DFT results

At the LAK on r2SCAN geometries level, an In atom (bonded to 5 O; 3.50 Å from the defect) at an O vacancy holding one H (charge -1; as H on metal; the missing O was bonded to 1 In and 3 Zn; nearest metals Zn at 1.7 Å, In at 2.0 Å, Zn at 2.3 Å, Zn at 3.1 Å and Zn at 3.2 Å) in underdense amorphous InGaZnO4 of density 4.75 g/cm³ (remark: such values missed their lab check, which had only other elements; a learned potential made the glass; it may ionize in a larger cell; metals trap two of the electrons, and in HSE06 such forms are almost never as stable as charge +1) shows a ¹¹⁵In quadrupolar coupling constant C_Q of 240 MHz.